Simulation summary

[DFT-PBEsol] SrPt4As6 (C2/c): V/N = 19.5 A^3/atom
[DFT-r2SCAN] Ta6MoCo5 (Immm, #71) (remark: not the ground state): computed E_gap = 0.00 eV
[DFT-PBEsol] URuGa5 (P4/mmm) (remark: not the ground state): magnetic moment per atom = 0.22 μB/atom
[SevenNet-0 (machine-learned potential)] Zn7Ni (Fm-3m, #225): lowest ω_opt(Γ) (< 0 if imaginary) = 52.91 cm^-1
[DFT-r2SCAN] Fe7Sn (I4/mmm, #139) (remark: doubtful: the cells may differ in a second way, such as a distortion that only some of them made, so their differences needn't come from the stated change): mean bond length between the Sn site and its 12 nearest neighbours = 2.724 Å
[HSE12] CsRbV2N4 (F-43m, #216), -1.2% biaxial strain parallel to (001): computed minimum direct band gap = 1.546 eV
[DFT (LDA)] Sc4GaC2Bi (P-6m2): ΔE_f = -0.70 eV/atom
[DFT (LDA)] CrMnAl2 (P4/mmm, #123): magnetic moment per atom = 0.62 μB/atom
[MACE-MPA-0 (machine-learned potential)] Ba2In6Cd (P-3m1, #164): elastic stiffness coefficient c44 = 17.20 GPa, Hill-averaged Poisson ratio = 0.286, longitudinal wave velocity of the polycrystalline aggregate = 2.789 km/s, aggregate shear-wave velocity V_S = 1.527 km/s, θ_D from the mean sound velocity = 162.3 K
[DFT-r2SCAN] C5Cl3MnO5Sn (P2_1/c, #14), +1% biaxial strain parallel to (001): electron band mass = 1.93 m0
[DFT-PBEsol] InB3P3As (Cm, #8), +1% biaxial strain parallel to (001): electronic density of states near the Fermi level (within about 0.2 eV) = 0.052 states/eV per atom, strain energy per atom = 1.786 meV/atom, average of the two in-plane principal stresses (tension taken as positive) = 2.001 GPa
[DFT-HSE06] ZrCd2Sb (I-4m2, #119), cell parameters taken from ZrZn2Sb: computed E_gap = 0.00 eV